First-principles data

With optB88-vdW, we obtain for Pd4Ir4Si3Ge (I4mm) a density of states within about 0.4 eV of the Fermi level of 0.555 states/eV per atom.

Calculations on alpha-Ti3C2Si (+3% isotropic strain within the (10-10) plane) with MS1 yield a density of states within about 0.4 eV of the Fermi level of 0.317 states/eV per atom.

Calculations on NpAlGa (P6/mmm) (+1.2% biaxial strain in the (0001) plane) with optB86b-vdW yield a density of states within about 0.4 eV of the Fermi level of 1.554 states/eV per atom, a spin polarisation near the Fermi level of 33.24 % and a largest spin moment on one atom of 3.614 μB.

With HSE06, we obtain for NbCrW4CN5 (Pm, no. 6) a density of states within about 0.4 eV of the Fermi level of 0.209 states/eV per atom, a spin polarisation near the Fermi level of 17.30 % and a largest spin moment on one atom of 2.763 μB.

With vdW-DF-C09, we obtain for lanthanum nickel nitride (La3Ni2N6) (I4/mmm, no. 139) (pressurized to 6 GPa) (remark: doubtful: the average over energy may be far from the value at the Fermi level itself, and can even change the other way) a density of states within about 0.4 eV of the Fermi level of 0.657 states/eV per atom.

Calculations on Ge3Si2C (P3m1) with GFN1-xTB (tight binding) yield a density of states within about 0.4 eV of the Fermi level of 0.197 states/eV per atom.

With OFR2, we obtain for the Au-In compound AuIn2 (Pnma, no. 62) (-2% isotropic strain within the (001) plane) a density of states within about 0.4 eV of the Fermi level of 0.378 states/eV per atom.

Calculations on Hf3Fe2Ni (I4/mmm) with HSE06 yield a density of states within about 0.4 eV of the Fermi level of 0.436 states/eV per atom.

With OFR2, we obtain for Hf4ZnC3 (P63/mmc) a density of states within about 0.4 eV of the Fermi level of 0.314 states/eV per atom.

Calculations on the Fe-Co-Ni compound FeCo3Ni (Pmm2, no. 25) with HSE06 (remark: not the ground state) yield a density of states within about 0.4 eV of the Fermi level of 0.383 states/eV per atom, a spin polarisation near the Fermi level of -2.78 % and a largest spin moment on one atom of 3.159 μB.

Calculations on molybdenum vanadium sulfide (Mo3VS8) (P-6m2, no. 187) with vdW-DF2 yield a density of states within about 0.4 eV of the Fermi level of 0.144 states/eV per atom, a spin polarisation near the Fermi level of -32.34 % and a largest spin moment on one atom of 1.066 μB.

Calculations on the V-Pt compound V6Pt7 (R-3m, no. 166) with optB86b-vdW+SOC yield a density of states within about 0.4 eV of the Fermi level of 1.036 states/eV per atom, a largest spin moment on one atom of 1.851 μB and a largest orbital moment on one atom, in size of 0.077 μB.

Calculations on niobium ruthenium iridium oxide (Nb2RuIrO8) (Imm2, no. 44) (+0.5% isotropic strain within the (001) plane) with PBEsol yield a density of states within about 0.4 eV of the Fermi level of 0.313 states/eV per atom, a spin polarisation near the Fermi level of -19.35 %, a largest spin moment on one atom of 0.536 μB, an energy relative to the unstrained cell of 0.587 meV/atom and a mean in-plane stress, positive in tension of 2.002 GPa.

With HSE06, we obtain for lithium scandium palladium germanide (LiScPdGe) (P-43m, no. 215) a density of states within about 0.4 eV of the Fermi level of 0.350 states/eV per atom.

Calculations on copper molybdenum selenide (CuMoSe4) (P1, no. 1) (P1 configuration, 67% heteroatomic pairs) with r2SCAN (remark: doubtful: a label or description may not fit the structure that was computed) yield a density of states within about 0.4 eV of the Fermi level of 0.530 states/eV per atom and an energy relative to the P-1 order with 0% unlike pairs of 52.04 meV/atom.

With TPSS, we obtain for ordered Mg2PdGa0.5Al0.5 (P-6, no. 174) (remark: doubtful: the k-mesh, or the interpolation on it, may be too coarse) a density of states within about 0.4 eV of the Fermi level of 0.290 states/eV per atom.